formula & symmetry & system & functional & result \\
\hline
In2GaAlO6 & Cm & strained +6.75% in shear between [100] and [010] & optB88-vdW & strain energy 8.104 meV atom⁻¹; shear stress 3.201 GPa \\
WS3 & Pm-3m & +4.5% biaxial strain in the (001) plane, other dimensions held & SevenNet-0 (machine-learned potential) & strain energy 71.30 meV atom⁻¹; mean in-plane normal stress in the tension-positive convention 7.943 GPa \\
α-Ge3N4 & - & -1% equibiaxial strain in (10-10) & DFT-PBEsol & strain energy 2.619 meV atom⁻¹; mean in-plane normal stress in the tension-positive convention -3.365 GPa \\
MoSSe & P-6m2 & -0.8% equibiaxial strain in (0001) & PET-MAD-S 1.6+D3(BJ) (machine-learned potential) & strain energy 1.830 meV atom⁻¹; mean in-plane normal stress in the tension-positive convention -1.959 GPa \\